Computed values

Q: What does r2SCAN meta-GGA give for an O vacancy near the interface of orthorhombic Hf0.5Zr0.5O2(100) on amorphous Al2O3 (4.2 Å into the amorphous Al2O3 from interface 1, at a site bonded to 3 Al) (remark: one site in one model; a metastable level in HSE06; not converged with the cell's size; a lower structure may be missing; the same calculation in HSE06 missed its lab check)?
A: The position of the +2/+1 level above the valence-band top of orthorhombic Hf0.5Zr0.5O2 is 3.07 eV.

Task: estimate the HSE06 hybrid DFT result for interstitial O near the orthorhombic Hf0.5Zr0.5O2(100)/amorphous SiO2 interface (0.8 Å from interface 2 on the a-SiO2 side, q = +2: 1 O + 1 Si neighbours, q = -2: 1 Hf + 2 Si neighbours) (remark: one site in one model; includes a wider rearrangement of the stack; its rebonding leaves an atom further out short of a bond; this method missed its lab check).
Answer: position of the +2/+1 level above the valence-band top of orthorhombic Hf0.5Zr0.5O2 1.33 eV, adiabatic (+2/+1) trap level below the orthorhombic Hf0.5Zr0.5O2 conduction band 4.24 eV, +2/+1 CTL referenced to the VBM of amorphous SiO2 1.80 eV and trap level (+2/+1) below EC of a-SiO2 5.67 eV